[r2SCAN+rVV10] amorphous Ta2O5 with 4.7 OH/nm², reaction C2H5O* + H2O → EtOH + OH* at a full inhibitor layer of ethanol (bound by EtOH + OH* → C2H5O* + H2O; 4.7 per nm²), cell footprint 1.27 nm² (remark: one patch of a glass that a learned potential made; the slab has a lower form): Bader partial charge on the reacting Ta atom in the transition-state structure = 3.02 e, Bader partial charge on the reacting H atom in the transition-state structure = 0.63 e
[r2SCAN+rVV10] bare TaN(100) (cubic, distorted), reaction HfCp(OMe)3 → C8H13HfO3* + H* (by C-H scission, with the H going to the surface's N; HfCp(OMe)3 = (cyclopentadienyl)trimethoxohafnium), cell footprint 1.54 nm² (remark: the ideal slab's distortion is peculiar to this cell): Bader partial charge on the reacting Ta atom in the transition-state structure = 1.74 e, Bader partial charge on the reacting N atom in the transition-state structure = -1.74 e, Bader partial charge on the reacting C atom in the transition-state structure = -0.57 e, Bader partial charge on the reacting H atom in the transition-state structure = 0.35 e
[r2SCAN+rVV10] clean W(110), reaction TaCl5 → TaCl4* + Cl* at a full inhibitor layer of butanethiol (bound by BuSH → C4H9S* + ½ H2; 6.1 per nm²), cell footprint 1.48 nm² (remark: an unconfirmed saddle; the inhibitors move aside, over an unknown barrier): Bader partial charge on the reacting Ta atom in the transition-state structure = 1.86 e, Bader partial charge on the reacting Cl atom in the transition-state structure = -0.66 e
[r2SCAN+rVV10] clean Ru(0001), reaction TaCl5 → TaCl4* + Cl* at a full inhibitor layer of butanethiol (bound by BuSH → C4H9S* + ½ H2; 5.7 per nm²), cell footprint 1.57 nm² (remark: an unconfirmed saddle; the inhibitors move aside, over an unknown barrier): Bader partial charge on the reacting Ta atom in the transition-state structure = 2.11 e, Bader partial charge on the reacting Cl atom in the transition-state structure = -0.56 e